{"compound": "a single Zn adatom on Ru(0001)", "method": "r2SCAN+rVV10", "remark": "the program warned about an electronic state", "shortest interatomic distance to Ru at the equilibrium adsorption site (lowest in energy) [Å]": 2.54, "height above the topmost atom of the clean surface at the most stable adsorption site [Å]": 1.96, "Bader charge at the most stable site [e]": 0.22, "magnitude of the Hirshfeld atomic spin population N↑ − N↓ of the adatom at the minimum-energy site [μ_B]": 0.00, "E(hcp) − E(fcc) [eV]": -0.015}